Calculated properties

Crystal; Symmetry; Method; Result
MgNi2Bi4; #63; r²SCAN+rVV10; magnetic moment 0.00 μB/atom
Ca2Fe3RuSi4; P1; DFT (r2SCAN); "theoretical density 4.74 g/cm³; decomposition energy (negative if stable) 30 meV per atom; cohesive energy (E_coh) 4.77 eV/atom; DOS at EF 0.38 per eV per atom"
NiCo2SnO6; #2; r²SCAN+U+rVV10; magnetic moment 0.00 μB/atom
AgZn2InSe4; #160; r²SCAN+rVV10; computed band gap 0.78 eV